Simulation summary

Formula	Space group	System	Functional	Result
MnPt₇Ge₂	I4/mmm	-	DFT-PBEsol	largest phonon-limited transport spin polarisation along any direction 0.00 %; magnitude of the mean phonon-limited current spin polarization 0.00 %; e-ph-limited resistivity at 300 K, minimised over current direction 21.30 micro-ohm cm
Ta3NbS6	P6322	-	Boltzmann equation in the hybrid HSE06	relative coherence contribution to the lattice thermal conductivity at 300 K (BTE, HSE06) 0.36 %; average phonon linewidth-to-frequency ratio at 300 K from the Boltzmann transport equation with HSE06 0.25 %
zinc-blende AlAs	F-43m	-	PBEsol, with HSE06's band energies	acoustic phonon contribution to electron resistivity (to the nearest 5%) 15 %; momentum relaxation time τm of electrons 93 fs; best-axis electron mobility from a full-matrix-element calculation 500 cm2/V·s; magnitude of the thermoelectric power α for electron doping of 10¹⁸ cm⁻³ within that model 390 μV K⁻¹; n-type density-of-states effective mass from HSE06 bands 0.74 m_e; ρ_acoustic/ρ_total for holes, to the nearest 5% 25 %
GaAl₃Sb₄	P-43m	-	r²SCAN+rVV10	crystallographic density Dx 4.56 g/cm3; decomposition energy ΔEd (compound minus competing phases) 2 meV atom⁻¹; E_coh per atom 3.41 eV atom⁻¹
kesterite-type Ag₂ZnGeS₄	-	temperature: 300	Boltzmann equation in PET-MAD, on a structure that the potential relaxed and DFT didn't	off-diagonal fraction κOD/κL at 300 K (phonon Boltzmann transport, MLFF) 19.28 %; Γ_4ph/Γ_total of heat-carrying modes (300 K, BTE, ML potential) 26.4 %; cutoff MFP giving half of the total lattice thermal conductivity at 300 K by the BTE with a machine-learned force field 7.9 nm; lattice thermal conductivity κa at 300 K (Boltzmann transport, ML potential) 0.68 W/m-K; κph,b (300 K, MLIP + BTE) 0.68 W/m-K; lattice thermal conductivity along [001] at 300 K obtained by solving the BTE with MLIP force constants 0.67 W/m-K
Cr₈O₂₁	P1	-	r²SCAN+U	calculated lowest direct bandgap 1.58 eV
InSbF₆	R-3	-	r²SCAN+rVV10	heat of formation -2.42 eV atom⁻¹
Ag₃ZnIn	P2₁/m	-	DFT-r2SCAN	V/N 17.6 Å3/atom